## Si(100)-(2×1) with H-Si-Si-H surface dimers (one H per dimer atom), reaction MoCl5 → MoCl4* + Cl* (opening one of the surface's Si-Si bonds), surface cell area 1.18 nm²
optB88-vdW//r2SCAN+rVV10 results
remark: r2SCAN+rVV10 missed its lab check on barriers; a lower path may exist
activation energy Ea referenced to the adsorbed state: 1.21 eV
ETS − E(separated reactants): 0.32 eV

## the aqueous cleavage of the Si-O bond of Si(CH3)3-OH (a cluster model of a low-k organosilicate) by HF, 3 further explicit waters, etchant at 1 mol/L, direct path with no adduct
ωB97M-V/SMD//B3LYP-D4 results
remark: this method missed its lab check
ΔEel(separated reactants → reactant complex): -28.3 kJ/mol
electronic energy of the transition state relative to the separated reactants (Si-F forms and Si-O breaks): 56.6 kJ/mol
electronic energy ΔE of the product complex referenced to the free reactants: -50.0 kJ/mol

## GeCl(OH)2–OGeH3 + H3O⁺(aq) (Ge–O acid hydrolysis, GeO2 cluster model), 3 added explicit waters, c(etchant) = 1 mol/L, along the associative path
LC-ωPBE-D3(BJ)/SMD//B3LYP-D4 results
remark: this method missed its lab check
reactant-complex free energy at 25 °C, referenced to the free reactants: 29.3 kJ/mol
free energy of TS1 (Ge–O formation with H transfer) relative to the isolated reactants at 25 °C: 51.2 kJ/mol
ΔG(INT1, adduct) at 25 °C relative to separated reactants: 39.0 kJ/mol
free energy of the hydrogen-transfer transition state TS2 with respect to the isolated reactants at 25 °C: 40.1 kJ/mol
ΔG(IM2) relative to isolated reactants (adduct, T = 25 °C): 42.2 kJ/mol
G_rel of the 3rd TS (Ge-O bond-breaking step, T = 25 °C, zero at isolated reactants): 58.0 kJ/mol

## gas-phase ion-pair formation e⁻ + GaF3(SMe2) → GaF2(SMe2)⁺ + F⁻ + e⁻
r2SCAN-D4//ωB97X-D3(BJ) results
remark: not checked against measurements
thermochemical threshold at 0 K: 9.08 eV

## gas-phase dissociative ionization e⁻ + AlH3(NCMe) → AlH2(NCMe) + H⁺ + 2 e⁻, NCMe: acetonitrile
ωB97M-V//ωB97X-D3(BJ) results
remark: not checked against measurements
thermochemical threshold at 0 K: 16.86 eV

## gas-phase dissociation SiMe2Et⁺ → SiMe2⁺ + C2H5
ωB97M-V//ωB97X-D3(BJ) results
remark: not checked against measurements
D(0 K): 4.15 eV

## the gas-phase reaction Pt(CH3)3Cp → Pt(cyclo[CCHCHCHCH])(CH3)2 + CH4
r2SCAN-D4//PBE0-D3(BJ) results
remark: not checked against measurements
enthalpy of reaction at 298 K: 144.3 kJ/mol

## gaseous SiH2(C2H4), name: (ethylene)dihydridosilicon
B2GP-PLYP-D3(BJ)//ωB97X-D3(BJ) results
remark: not checked against measurements; the ion is at best metastable
adiabatic electron affinity including structural rearrangement of the anion: -0.54 eV
VDE of the anion after isomerisation: 1.27 eV

## monoclinic ZrHfO4 (space group Pc, monoclinic), F_O-V_O complex, polar orthorhombic phase, Hf and Zr in alternate (001) planes, charge 0, spin 1/2, on the O site with 2 Hf and 1 Zr at a mean 2.11 Å and the O site with 2 Hf and 2 Zr at a mean 2.19 Å, about C1 symmetry, nucleus: Hf with 6 O at 2.07 to 2.38 Å, 3.27 Å from the atom with the most spin
HSE06 results
net spin within the atom's Voronoi cell: 0.142 electrons
integrated s spin density inside the atomic PAW sphere: 0.001 electrons
Np↑ − Np↓ in the atom's PAW sphere: 0.001 electrons
d-projected spin magnetization within the atom's PAW sphere: 0.103 electrons

## gaseous GeCl(OH)3, name: chlorotrihydroxygermane
ωB97M-V//ωB97X-D3(BJ) results
proportion of Cl 3p character in the vertically ionised molecular orbital: 67 %
proportion of O 2p character in the vertically ionised molecular orbital: 32 %
r.m.s. radius of the orbital that loses an electron on vertical ionisation: 1.9 Å

## Al(CH3O)Cl2 adsorbed on the (110) facet of Al3Ta with Al as the terminating layer
optB88-vdW//rev-vdW-DF2 results
remark: the same calculation in rev-vdW-DF2 missed its lab check
ΔE_ads (negative for stable adsorption): -2.84 eV
energy of formation from Al(s), CH4(g), H2O(g), HCl(g) and H2(g): -4.80 eV

## tetragonal GeSi3 (space group P-4m2, tetragonal), point defect Bi_Si, ordered alloy, Wyckoff position 2g with 2 Si and 2 Ge neighbors at an average distance of 2.38 Å, chemical potentials of the pure elements
HSE06 results
remark: not checked against measurements
defect formation energy with EF halfway between the VBM and CBM: 1.24 eV
preferred defect charge q with the electron chemical potential at mid-gap: 1 e
defect formation energy at the valence band maximum (q = +1): 0.78 eV
defect formation energy at the valence band maximum (q = 0): 1.60 eV

## the gas-phase reaction ZrI3 → ZrI2 + I
a collision-limit estimate on CCSD(T)//PBE0-D3(BJ) results
remark: not checked against measurements; a ground state's spin is unsure
log10 of an upper bound on the high-pressure rate constant in s⁻¹ at 200 °C: -23.3
log10 of an upper bound on the high-pressure rate constant in s⁻¹ at 300 °C: -16.2
log10 of an upper bound on the high-pressure rate constant in s⁻¹ at 400 °C: -11.3

## amorphous SiO2 on amorphous InGaZnO4, O atom (bonded to 1 Si at 1.60 Å and 1 In at 2.07 Å with an angle of 131°; 5.4 Å from the defect's centre; 0.1 Å into the amorphous InGaZnO4 from the interface) at an O vacancy with added N (charge -1; 0.9 Å into the amorphous InGaZnO4 from the interface) in a stack
r2SCAN ΔSCF on HSE06 geometries results
remark: atoms' shifts narrowly missed their lab check; one small model of the interface
ΔEB(O 1s) relative to the same atom in the defect-free system: -0.26 eV

## iPrOH adsorbed on Ru(0001), with a quarter layer of O in hcp hollows (2×2), coverage 0.99 per nm², intact
r2SCAN+rVV10 results
remark: not checked against measurements
binding energy to the surface (negative if bound): -1.32 eV

## Mo(110), with half a layer of O in threefold hollows (2×1), surface O atom (bonded to 3 Mo, and to Al of the adsorbate; 0.2 Å above the adsorbate-free surface's top heavy atom) beside intact adsorbed AlCl3, coverage 0.89 per nm²
r2SCAN ΔSCF on r2SCAN+rVV10 geometries results
remark: its lab check passed, but had no case like this; at best metastable, as a reacted form is lower
O 1s XPS peak position on a Fermi-referenced binding-energy scale calibrated with one measured line: 531.09 eV

## gaseous SeMe, name: methylselenium
binary-encounter-Bethe (BEB) theory on Hartree-Fock orbitals with an ωB97M-V threshold results
remark: not checked against measurements
k_ion (Maxwellian electrons, kBT = 2 eV): 3.7e-16 m³/s
k_ion (Maxwellian electrons, kBT = 3 eV): 2.5e-15 m³/s
k_ion (Maxwellian electrons, kBT = 5 eV): 1.3e-14 m³/s
k_ion (Maxwellian electrons, kBT = 10 eV): 6e-14 m³/s

## amorphous Si3N4 with surface densities of 4.3 NH2 and 4.3 NH per nm², reaction [CH3O3S]* + Ru(EtCp)2 → EtCp* + [CH3O3S]Ru(EtCp) (Ru(EtCp)2 = bis(ethylcyclopentadienyl)ruthenium) at a full inhibitor layer of methanesulfonic acid (bound by MeSO3H + NH2* → CH3SO3* + NH3; 3.4 per nm²), less one molecule per cell,, surface cell area 1.16 nm², p = 10 Pa
transition-state theory on rev-vdW-DF2//r2SCAN+rVV10 results
remark: not checked against measurements; from a constrained structure, not a true saddle; its edge-sharing tetrahedra may be unusually reactive; one patch of a glass that a learned potential made; the final products' energy is unknown; the slab has a lower form; with estimated vibrations
log10 of the net rate per site in s⁻¹ at 150 °C, ignoring competing reactions: -54.5
log10 of the net rate per site in s⁻¹ at 250 °C, ignoring competing reactions: -44.4
log10 of the net rate per site in s⁻¹ at 350 °C, ignoring competing reactions: -37.5

## Al–H bond cleavage in adsorbed AlH on Rh(111), leaving Al* and H*
harmonic transition-state theory on optB88-vdW//rev-vdW-DF2 results
remark: the same calculation in rev-vdW-DF2 missed its lab check on barriers; an earlier saddle may be higher
lg(k_fwd/s⁻¹) at 200 °C: 11.5
lg(k_fwd/s⁻¹) at 300 °C: 11.8
lg(k_fwd/s⁻¹) at 400 °C: 12.0
300 °C reverse rate constant per site at unit coverages, log10(k/s⁻¹): 11.3

## amorphous InGaZnO4, O atom (of a hydroxyl; neighbours Zn at 2.02 Å (which has 5 O), Zn at 2.08 Å (4 O), In at 2.39 Å (6 O); H at 0.979 Å; 0.98 Å from the defect) at interstitial H (charge +1; as a hydroxyl; nearest metals Zn at 2.4 Å, Zn at 2.5 Å, Zn at 2.5 Å, In at 2.7 Å and Ga at 2.9 Å)
HSE06 ΔSCF on r2SCAN geometries results
remark: a learned potential made the glass; without the cell's charged background, about 0.2 eV higher per unit of positive charge
O 1s BE shift vs. mean O BE of the defect-free film: 1.13 eV

## Σ3 (111) twin boundary in B20 CoSi
LDA + Landauer transport results
remark: the same calculation in r2SCAN missed its lab check on pure metals' clean boundaries; sensitive to the cell, as the crystal has few channels; may not be converged; its magnetic state is unsure
specific resistance: 22.3 fΩ m²
mean electron reflection probability: 64.2 %
area-normalized Landauer conductance: 0.02881 ×10¹⁵ S/m²

## SbCl3 adsorbed on the α-cristobalite SiO2 (101) surface (4.9 single silanols nm⁻²), intact molecule, surface coverage 0.61 nm^-2
rev-vdW-DF2//r2SCAN+rVV10 results
remark: the same calculation in r2SCAN+rVV10 missed its lab check
binding energy to the surface (negative if bound): -0.60 eV

## 2H-MoSe2:As (P63/mmc, [As] = 5.0×10²⁰ cm⁻³, 1.56% of Se sites), bulk layered crystal, periodic array of neutral dopants, at the undoped r2SCAN+rVV10 lattice, site symmetry 3m
r2SCAN+rVV10 results
remark: not checked against measurements
interatomic distance from As averaged over its first nearest neighbors (1NN): 2.538 Å
As displacement from the substitutional site: 0.02 Å
average distance from the original host atom to its nearest neighbors before substitution: 2.530 Å

## hydroxylated anatase TiO2(001) surface (4.7 terminal OH/nm²), Cl atom (in Cl3Hf; bonded to Hf; Cl-Hf 2.35 Å; one of 2 alike) of the adsorbed product of the step O-H* + HfCl4 → O-HfCl3* + HCl, θ = 0.78 nm⁻²
HSE06 ΔSCF on r2SCAN+rVV10 geometries results
remark: its lab check passed, but had no case like this; the real surface's full reconstruction is left out; the product may have lower forms
binding energy Eb of the chlorine 2p3/2 level with respect to the vacuum level of the surface without adsorbates (calibrated to one measured line): 203.84 eV